crystal & symmetry & case & method & result \\
\hline
Y2Co2Ga & C2/m & - & DFT-PBEsol & a 3.702 Å; lattice parameter b 12.85 Å; c 3.847 Å \\
tetragonal BiPt2Y2 & P4/mbm & Y-site La (LaY), sublattice concentration 1/12 & DFT (r2SCAN) & a 7.975 Å; c 3.615 Å; mean dopant-site bond length (CN = 6) 3.044 Å; per-atom volume change ΔV/V_0 1.002 % \\